Compound  Symmetry  Theory  Result
BiCrSe2  No. 11  r2SCAN+rVV10  shortest Cr–Se bond length 2.51 angstrom; shortest Bi–Se bond length 2.90 angstrom
caesium chromate  No. 62  r²SCAN  shortest Cr–O bond length 1.64 angstrom; shortest Cs–O bond length 3.00 angstrom
VAlGe  No. 153  r²SCAN  shortest V–Ge bond length 2.59 angstrom; shortest Al–Ge bond length 2.61 angstrom
CaV2O4  P1  r2SCAN+U  shortest V–O bond length 1.91 angstrom; shortest Ca–O bond length 2.14 angstrom
ZrCo2Ga3  No. 191  r²SCAN  shortest Co–Ga bond length 2.44 angstrom; shortest Zr–Co bond length 2.90 angstrom
Rb3Ca2PbBr9  No. 164  r2SCAN+rVV10  shortest Ca–Br bond length 2.82 angstrom; shortest Pb–Br bond length 2.94 angstrom; shortest Rb–Br bond length 4.02 angstrom
Y2AgAu3Al4  No. 115  r²SCAN  shortest Au–Al bond length 2.46 angstrom; shortest Ag–Al bond length 2.57 angstrom; shortest Y–Au bond length 3.27 angstrom
KCuHgCl5  No. 15  r2SCAN+U+rVV10  shortest Cu–Cl bond length 2.25 angstrom; shortest Hg–Cl bond length 2.51 angstrom; shortest K–Cl bond length 3.14 angstrom
Rb3NaCe2Se6  No. 12  r2SCAN+rVV10  shortest Ce–Se bond length 2.87 angstrom; shortest Na–Se bond length 3.04 angstrom; shortest Rb–Se bond length 3.33 angstrom
AuAsO4  Cc  r2SCAN+rVV10  shortest As–O bond length 1.68 angstrom; shortest Au–O bond length 1.99 angstrom
LaReCdH6  No. 216  r²SCAN  shortest Re–H bond length 1.76 angstrom; shortest Cd–H bond length 2.57 angstrom; shortest La–H bond length 2.57 angstrom
MgAg3In3  R-3  r²SCAN  shortest Ag–In bond length 2.77 angstrom; shortest Mg–Ag bond length 2.83 angstrom
RbCrAs2O7  No. 2  r2SCAN+U  shortest As–O bond length 1.66 angstrom; shortest Cr–O bond length 1.97 angstrom; shortest Rb–O bond length 2.86 angstrom
PdSi2  No. 225  r²SCAN  shortest Pd–Si bond length 2.50 angstrom
Pt2CoAl  No. 139  r²SCAN  shortest Pt–Al bond length 2.66 angstrom; shortest Pt–Co bond length 2.66 angstrom
C18H16BrN  No. 2  r2SCAN+rVV10  shortest H–N bond length 1.01 angstrom; shortest C–H bond length 1.08 angstrom; shortest C–C distance 1.33 angstrom; shortest C–N bond length 1.38 angstrom; shortest C–Br bond length 1.91 angstrom